With r²SCAN, we obtain for Zr4CN (space group Cmmm) a formation energy of -1.1 eV per atom.
With MGGAC, we obtain for YAgSSe (space group Cmm2) (+2.25% [010] uniaxial strain, lateral dimensions fixed) a calculated smallest direct gap of 1.629 eV.